Simulation summary

When RaPtBr5Cl (Cm) is calculated with DFT (PBEsol), the atomic volume is 30.0 A^3/atom.